HSE06 on r²SCAN+rVV10 geometries gives the polar Pca2₁ phase of ZrO2 with 3.12 cat.% Be and compensating vacancies on 1.56% of O sites (stress-free, one quasi-random Zr31BeO63 cell, lowest unconstrained path found for polarization reversal in 32 formula units) a theoretical energy band gap (at the transition state) of 5.58 eV.

LDA gives wurtzite AlN with In on 16.7% of the cation sites ((0001) film at +3% biaxial strain, one quasi-random Al40In8N48 cell) (remark: the same calculation in r2SCAN+rVV10 missed its lab check) a piezoelectric coupling coefficient kt^2 of 13.8 %.